Task: estimate the r2SCAN result for SrCoGa4 (Pmma).
Answer: intrinsic London penetration depth from r²SCAN, with any correction for spin-orbit coupling 63 nm, clean-limit coherence length (r2SCAN, with any SOC correction) 1083 nm, λ × mean-squared phonon energy from r2SCAN (SOC correction included, if any) 126 meV² and Allen-Dynes logarithmic average frequency ω_ln (r2SCAN, any SOC correction included) 13.9 meV

Q: What does PBEsol give for Mg4Ni (I4/m) (compare: mixture)?
A: The PBEsol equilibrium volume is 18.51 Å³ per atom and the formation energy calculated with the PBEsol functional is -0.056 eV atom⁻¹.

Task: estimate the r2SCAN+U result for ZnMn2O4 (I41/amd).
Answer: modulus of rigidity 64 GPa and Young's modulus 169 GPa

Q: What does G0W0@r2SCAN give for PdTeI (P42/mmc)?
A: The hot-electron inelastic mean free path at 5 eV calculated with G0W0 is 1.6 nm, the hot-hole lifetime at 2 eV (G0W0) is 6.7 fs and the hole λ_inel (2 eV, G₀W₀) is 1.3 nm.

Task: estimate the strained cells' stresses (r2SCAN+rVV10) result for Tl2GeS3 (P-1).
Answer: P-wave modulus (AMSET input) 34 GPa

Q: What does linear response in r2SCAN give for GaTi3N2 (P63/mmc)?
A: The electron-phonon coupling constant λ is 0.58.

Task: estimate the r2SCAN result for tetragonal thallium indium diselenide (I4/mcm).
Answer: ε_∞ (r2SCAN) 8.43

Task: estimate the r2SCAN result for CaNdYBeO5 (Pna21).
Answer: ΔE_f -3.47 eV atom⁻¹

Task: estimate the r2SCAN result for ErRu2IrB2 (Cmmm).
Answer: volume per atom 13.0 Å³ per atom

Task: estimate the G0W0@r2SCAN result for Sr3Zn4Al2 (C2/m).
Answer: inelastic lifetime τ of 2 eV electrons in the G0W0 approximation 4.4 fs, hot-electron inelastic mean free path at 2 eV calculated with G0W0 2.0 nm, hot-electron inelastic mean free path at 5 eV calculated with G0W0 0.75 nm, hot-hole lifetime at 2 eV (G0W0) 2.2 fs and hole λ_inel (2 eV, G₀W₀) 1.2 nm

Task: estimate the Boltzmann equation in r2SCAN result for Sc2GeS (R-3m).
Answer: ratio of coherence conductivity κ_c to total lattice thermal conductivity κ_L at 300 K (BTE with the r2SCAN functional) 1.06 % and r2SCAN BTE mode-averaged phonon linewidth normalized by frequency at 300 K 0.65 %

Q: What does r2SCAN+U give for NiCrO4·H2O(11-2) surface (C2/c)?
A: The surface energy σ is 0.46 J/m^2.